When diffusion of the Si self-interstitial along the (114)[1-10] symmetric tilt grain boundary in C11b WSi2 is calculated with RPBE (remark: not checked against measurements), the [1-10] migration barrier is 0.23 eV.
When substitutional W on the Ga site in monoclinic Ga2O3 (charge +2, spin 1/2, on the Ga site with 6 O at a mean 2.00 Å, about Cs symmetry, nucleus: W with 6 O at 1.91 to 2.07 Å, part of the defect and with the most spin) is calculated with hybrid DFT (HSE06) (remark: transition-metal guests' couplings missed their lab check; the orbital term is left out, and may be large; the isotropic part lacks core polarization; in a test radical the isotropic part was over 25% off the all-electron value), the anisotropic ¹⁸³W hyperfine coupling constant b (A∥ = a + 2b) is -35.2 MHz.
We ran r²SCAN+rVV10 on the reaction P (second layer) + Si (top layer) → P (top layer) + Si (second layer) (direct exchange between the top two layers; the two bonded atoms swap places directly, with no adatom or vacancy to help) on adsorbate-free Si(001)-(2×1) strained biaxially by −3.0% in the surface plane (2.22 nm² cell) and found that its zero-point vibrational energy correction to the barrier height is -0.04 eV and its ZPE correction to the reaction energy is 0.01 eV.
When substitutional As on Si sites at the (112)[1-10] symmetric tilt grain boundary of C11b-MoSi2 (one solute atom per 0.82 nm²) is calculated with DFT (r2SCAN) (remark: not checked against measurements), the solute-induced change in the work of separation per solute atom in the Rice-Wang model, lowest-energy site on either fracture surface (negative = embrittling) is -1.24 eV, the ΔW_sep (solute at its lowest-energy fracture-surface site) is -0.24 J m-2 and the free surface segregation energy E_seg (bulk MoSi2 substitutional reference, solute in its lowest-energy site on either fracture surface, exothermic negative) is -1.91 eV.
We ran a collision-limit estimate on r²SCAN-D4//PBE0-D3(BJ) on the gas-phase reaction InMe2(SMe) → InMe2 + SMe (remark: not checked against measurements) and found that its upper limit of log10 k∞ (k∞ in s⁻¹) at 200 °C is -13.9, its upper limit of log10 k∞ (k∞ in s⁻¹) at 300 °C is -8.3 and its upper limit of log10 k∞ (k∞ in s⁻¹) at 400 °C is -4.3.
We ran r²SCAN + T-matrix and Boltzmann transport on substitutional H on the N site in gallium nitride GaN (neutral, H relaxed off the site, like an interstitial beside a vacancy, averaged over directions) (remark: this method missed its lab check) and found that its lattice thermal conductivity at 300 K for a defect concentration of 1 × 10¹⁷ cm⁻³ is 239 W/m-K, its 300 K lattice thermal conductivity at a defect density of 1E18 cm-3 is 231 W/m-K, its phonon thermal conductivity at 300 K and a defect density of 1 × 10¹⁹ cm⁻³ is 182 W/m-K and its κph (T = 300 K, N_def = 1 × 10²⁰ cm⁻³) is 81.1 W/m-K.
When an O atom (bonded to H and C, and to Al of the surface) of intact adsorbed MeOH on bare α-Al2O3 (0001) substrate (coverage 0.73 per nm²) is calculated with PBEsol ΔSCF on r²SCAN+rVV10 geometries (remark: not checked against measurements), the O 1s core-level shift (CLS) with respect to O bonded to H and C in gas-phase MeOH is 1.13 eV.
When a Zn atom (neighbours O at 1.93, 1.94, 2.00 and 2.01 Å; nearest metal Zn at 2.95 Å; 4.66 Å from the defect) at an O vacancy (charge +1; the missing O was bonded to 1 Ga and 3 Zn; nearest metals Zn at 1.7 Å, Zn at 2.0 Å, Zn at 2.6 Å, Ga at 2.7 Å and Ga at 3.4 Å) in amorphous mixed oxide of indium, gallium and zinc in the atomic proportions 1:3:6 is calculated with HSE06 on r²SCAN geometries (remark: a learned potential made the glass; this form is never the stable one in HSE06), the s-projected atomic spin population (PAW sphere) is 0.001 electrons, the np↑ − np↓ within the atomic PAW sphere is 0.001 electrons and the local d spin magnetization in the PAW sphere is 0.001 electrons.
We ran rev-vdW-DF2 on CH3C(C)O adspecies on the Al termination of RuAl(100) and found that its q_ads (Bader) is -2.12 e, its adsorption-induced work function shift Δφ for a surface area of 1.07 nm² per adsorbate is 0.20 eV and its harmonic ν_max of the adsorbate is 3052 cm^-1.
When the reaction O-[C3H9Si]* + Hf(MeCp)2Me2 → O-Hf(MeCp)2Me* + [C3H9Si]Me (Hf(MeCp)2Me2 = dimethylbis(methylcyclopentadienyl)hafnium) at a full inhibitor layer of (dimethylamino)trimethylsilane (bound by SiMe3(NMe2) + H* → SiC3H9* + C2H7N; 2.5 per nm²), less one molecule per cell, on amorphous HfO2 with 6.7×10¹⁴ OH/cm² (1.19 nm² cell, gas at 10 Pa) is calculated with transition-state theory on optB88-vdW//r²SCAN+rVV10 (remark: not checked against measurements; a higher saddle may lie on the way; an unconfirmed saddle; one patch of a glass that a learned potential made; with estimated vibrations), the log10 of the rate constant from the adsorbed state in s⁻¹ at 250 °C is -22.0.
When P on C's site next to interstitial C in 4H-SiC [P63mc] (4H polytype, charge +1, on the C site with 4 Si at 1.89 Å) is calculated with DFT (r2SCAN) (remark: such values missed their lab check), the initial-state C 1s core-level binding energy shift relative to the pristine crystal for an atom 0.9 Å from the defect center is 0.92 eV, the initial-state C 1s core-level binding energy shift relative to the pristine crystal for an atom 2.2 Å from the defect center is 0.65 eV, the initial-state C 1s core-level binding energy shift relative to the pristine crystal for an atom 2.7 Å from the defect center is 0.07 eV, the initial-state C 1s core-level binding energy shift relative to the pristine crystal for an atom 2.8 Å from the defect center is 0.27 eV, the initial-state C 1s core-level binding energy shift relative to the pristine crystal for an atom 2.9 Å from the defect center is 0.41 eV and the initial-state C 1s core-level binding energy shift relative to the pristine crystal for an atom 3.1 Å from the defect center is 0.53 eV.
When the reaction O-[C3H9Si]* + HfCl4 → O-HfCl3* + [C3H9Si]Cl at a full inhibitor layer of (dimethylamino)trimethylsilane (bound by SiMe3(NMe2) + H* → SiC3H9* + C2H7N; 2.8 per nm²), less one molecule per cell, on amorphous SiO2 with 4.1 OH per nm² (1.45 nm² cell) is calculated with optB88-vdW//r²SCAN+rVV10 (remark: not checked against measurements; one patch of a glass that a learned potential made; the slab has a lower form), the transition-state energy relative to the separated reactants is 0.62 eV, the activation barrier from the adsorbed state is 1.57 eV, the reaction energy to the adsorbed products, relative to the separated reactants is -0.75 eV and the overall reaction energy, separated reactants to separated products is -0.08 eV.